HSE gives a Cu atom occupying a Zn lattice site in ZnK₄Sb₂ [R-3m, No. 166] (substituted fraction x = 1/4) (remark: doubtful: differences from other cells or methods may come from unequal k-meshes, smearings or other settings) a computed largest spacing between adjacent energy levels near the Fermi level of 0.850 eV.

MVS predicts that Ru2Co4NiPtAl8 [I4/mmm] has a near-Fermi-level density of states (DOS, window half-width ≈ 0.4 eV) of 0.413 states/eV per atom.